First-principles data

Q: What does r²SCAN give for the (010) face of CaBiVO5 (space group Pbca, #61) (top layer O, then Ca)?
A: The Δz of surface O (positive away from the slab center) is -0.11 Å.

Q: What does RPA+ on r²SCAN's orbitals give for diffusion of the Si_Ti-Vac_Ti complex in anatase titanium dioxide (q=-4) (remark: this method missed its lab check)?
A: The migration barrier along [1 0 0] is 2.14 eV.